EAM (force field) run on Ta2W3 in R-3m, -4.5% uniaxial strain parallel to [0001] finished: volume per atom = 16 Å³ per atom
PBE0 run on Sr6SSe3Te2 in C2/m finished: calculated direct band gap = 3.501 eV